* LiMgSc2Pt2 (P-1): r2SCAN near-Fermi-level density of states (DOS, window half-width ≈ 0.4 eV) 0.581 states/eV per atom, highest zone-center phonon frequency of the computed cell 487.7 cm⁻¹, MgScPt–LiScPt mixing energy (Cmcm endmembers as reference) 0.573 meV/atom